Compound	Symmetry	Functional	Result
rhombohedral Sb6MoO12	R-3, No. 148	HSE06	ρ 5.175 g/cm3; average distance from each atom to its closest neighbor 1.947 Å; lattice constant a 11.03 Å; unit cell dimension c 9.306 Å; ⟨d⟩ from the Sb site to its 6 NNs 2.561 Å
orthorhombic MnGe4	Fmmm, No. 69	PBEsol	ρ 6.865 g/cm3; average distance from each atom to its closest neighbor 2.430 Å; lattice constant a 5.565 Å; b-axis lattice constant 5.569 Å; unit cell dimension c 10.79 Å; ⟨d⟩ from the Ge site to its 8 NNs 2.673 Å